Compound & System & Method & Remark & Stable charge state q at E$_{F}$ = E$_{V}$ (amorphous HfO$_{2}$) [e] & Stable defect charge for the Fermi level at the bottom of the conduction band of amorphous HfO$_{2}$ [e] \\
\hline
near-interfacial V_O defect with one N atom added, a-HfO$_{2}$ on a-SiO$_{2}$, model #2 & 1.0 Å into the amorphous HfO2 from interface 1 & HSE06 hybrid DFT & one site in one model; shallow levels aren't counted; includes a wider rearrangement of the stack; a more oxidized form may be more stable & 5 & -1 \\